Computed values

1. the gas-phase reaction Ga(acnac) → Ga + acnac, acnac: 4-methylamino-3-penten-2-onato: a collision-limit estimate on ωB97M-V//PBE0-D3(BJ) (remark: not checked against measurements) upper-bound log10 k(p→∞) at 200 °C, with k in s⁻¹ -26.0, upper-bound log10 k(p→∞) at 300 °C, with k in s⁻¹ -18.4, upper-bound log10 k(p→∞) at 400 °C, with k in s⁻¹ -13.1
2. reaction TiCpCl3* → TiCl3* + (Cp)* on Si-terminated C54-TiSi2(111): rev-vdW-DF2 (remark: this method puts whole depositions too far uphill; the surface itself rearranges) reaction energy with each species adsorbed separately 0.12 eV
3. H-covered 4H-SiC(0001), reaction NH3(g) + H* → NH2* + H2(g) (exchange with a surface group; the two bonds swap partners) at a surface Si atom, 0.98 nm² cell: RPBE//r2SCAN+rVV10 (remark: not checked against measurements) ΔE‡ (from the adsorbed state) 1.86 eV, ΔE$_{TS}$ with reactants at infinite separation as reference 1.90 eV, reverse activation barrier measured from the adsorbed final state 2.02 eV, ΔE‡_overall, largest rise from any state to a subsequent one, desorption step included 1.90 eV
4. cubic BAs (space group F-43m), C on B's site, neutral, 1 unpaired electron, 1e20 defects/cm³: PBEsol (partly with r2SCAN force constants) + T-matrix and Boltzmann transport (remark: the same calculation in r2SCAN missed its lab check; leaves out scattering by the defect's spin or reorientation; rough, as its electronic state depends on the k-points; sensitive to a small gap between the defect's levels) defect contribution to the mean phonon scattering rate at 1.5 THz 0.16 ns⁻¹, defect contribution to the mean phonon scattering rate at 2 THz 0.57 ns⁻¹, defect contribution to the mean phonon scattering rate at 3 THz 3.9 ns⁻¹, defect contribution to the mean phonon scattering rate at 4 THz 19 ns⁻¹, defect contribution to the mean phonon scattering rate at 6 THz 26 ns⁻¹, defect contribution to the mean phonon scattering rate at 8 THz 29 ns⁻¹
5. gaseous Co(MeCp)(CO), name: carbonyl(methylcyclopentadienyl)cobalt: B2GP-PLYP-D3(BJ)//ωB97X-D3(BJ) (remark: not checked against measurements; spin-contaminated) adiabatic electron affinity 0.36 eV
6. a-InGaZnO (In:Ga:Zn = 3:1:2), O atom (bonded to 2 In and 2 Zn; 3.99 Å from the defect) at interstitial H (charge +1; as a hydroxyl; nearest metals In at 2.6 Å, In at 2.7 Å, In at 2.7 Å, Zn at 2.9 Å and Ga at 3.0 Å): HSE06 on r2SCAN geometries (remark: such values missed their lab check; a learned potential made the glass; the structure isn't a minimum in HSE06) ¹⁷O NMR quadrupolar coupling parameter C_Q -2.32 MHz
7. unpassivated germanium (100) in the p(2×2) tilted-dimer structure, C atom (in C2H6N; bonded to 3 H and N; one of 2 alike) of the adsorbed product of the step Hf(NMe2)4 → Hf(NMe2)3* + NMe2*, θ = 0.78 nm⁻²: r2SCAN ΔSCF on r2SCAN+rVV10 geometries (remark: its lab check passed, but had no case like this; the product may have lower forms) binding energy E$_{b}$ of the carbon 1s level with respect to the vacuum level of the surface without adsorbates (calibrated to one measured line) 290.03 eV
8. SiHCl$_{2}$* on W(110): optB88-vdW//rev-vdW-DF2 (remark: the same calculation in rev-vdW-DF2 missed its lab check; some starts fell apart, so it may be short-lived) formation energy E$_{f}$ with respect to gaseous HCl, SiH$_{4}$ and H$_{2}$ -3.77 eV